Calculated properties

At the RPBE on rescaled PBEsol geometries level, the (4 3 -3) surface of tungsten disilicide (WSi$_{2}$) (C11b structure, unreconstructed, vicinal to (110)) (remark: not checked against measurements) shows a surface energy of 2.2 J/m2. According to r2SCAN, the carbon–carbon complex (C$_\text{Si}$–C$_\text{Si}$) in α-quartz silica (charge +1, C1 symmetry, atom: the defect's C with the shorter distance to its nearest O, with 3 O as neighbours) has a single-atom (Einstein) wavenumber (stiffest axis, with all other atoms held) of 1464 cm-1, a single-atom (Einstein) wavenumber (middle axis, with all other atoms held) of 1078 cm-1 and a single-atom (Einstein) wavenumber (softest axis, with all other atoms held) of 693 cm-1. According to HSE06, cobalt at the gallium position (Co$_\text{Ga}$) in beta-gallium oxide in C2/m, no. 12 (octahedral Ga site, neutral) has an on-site force constant of Co (softest direction) of 26.3 eV/Å², an on-site force constant of Co (intermediate direction) of 29.7 eV/Å² and an on-site force constant of Co (stiffest direction) of 29.7 eV/Å². At the r2SCAN+rVV10 level, polar orthorhombic (Pca21) HfO2 with Ca on 3.12% of the cation sites and compensating vacancies on 1.56% of the O sites ((111) film at +2% biaxial strain, one quasi-random Hf31CaO63 cell, single domain, axis 1 the long one and 3 along the polarization as counted from fluorite) (remark: not checked against measurements) shows an elastic constant C44 of 84 GPa, an elastic constant C55 of 70 GPa and an elastic constant C66 of 109 GPa. At the RPBE ΔSCF on r2SCAN+rVV10 geometries level, a surface Ni atom (bonded to H and 4 Si, and to Al of the adsorbate; 0.2 Å above the adsorbate-free surface's top heavy atom) beside intact adsorbed AlH3(NMe3) on clean (010) face of orthorhombic NiSi (Pnma, shortest axis b) (coverage 0.89 per nm²) (remark: its lab check passed, but had no case like this; the thin slab distorts; the surface is metastable, as it has a lower form; its calibration, in a metal, may not carry over; at best metastable, as a reacted form is lower) shows a core-level Ni 2p3/2 binding energy (from the Fermi level, calibrated to one measured line) of 853.40 eV. According to r2SCAN+rVV10, perovskite CaTiO3 with 2 La for Ca and 2 Sc for Ti in 8 formula units (one quasi-random cell, stress-free, space group P1) (remark: not checked against measurements) has a mean bond length of Sc of 2.060 Å, a shortest bond of Sc of 1.993 Å, an effective coordination number of Sc of 5.9, a largest displacement of Sc from its ideal site of 0.08 Å and a largest displacement of O from its ideal site of 0.62 Å. According to r2SCAN+rVV10 on rescaled rev-vdW-DF2 geometries, In-doped stepped Rh(211) (one substitutional dopant in the top plane) (remark: the same calculation in rev-vdW-DF2 missed its lab check on pure metals; the slab may have a lower magnetic state) has a substitution energy (In taken from gaseous InH3 minus 3/2 H2, Rh returned to solid Rh) of -4.25 eV and a segregation energy (from the like site 4.5 Å deep, negative if this site is favored) of -1.97 eV. At the r2SCAN+rVV10 level, tetrakis(tert-butoxo)hafnium adsorbed on a full inhibitor layer of aniline (bound by aniline + OH* → C6H6N* + H2O; 4.2 per nm²) on amorphous HfO$_{2}$ with 6.7×10¹⁴ OH/cm² (1.19 nm² cell) (remark: crowded by its periodic images; one patch of a glass that a learned potential made) shows a shortest distance from the molecule's Hf to an inhibitor's H of 3.35 Å, a height of the precursor's Hf above the undisturbed layer's top heavy atom of 1.7 Å and a net Bader charge of the adsorbed molecule of 0.00 e.